First-principles data

Mo3Mn3C (Fd-3m)
functional: PBE
a-axis lattice constant: 11.10 Å

Ru2CoAl3 (Pmmm)
functional: PBE
a-axis lattice constant: 2.982 Å
b-axis length: 4.176 Å
lattice constant c: 12.52 Å
crystal density: 7.288 g/cc
average distance from each atom to its closest neighbor: 2.543 Å